First-principles data

Within DFT (r2SCAN), LaIr4Ge2 (space group P42/mnm) is found to have a computed energy band gap of 0.00 eV.

Within DFT (r2SCAN), K₂Be₂Si₃O₉ (space group P2₁/c, monoclinic) is found to have a computed energy band gap of 5.54 eV.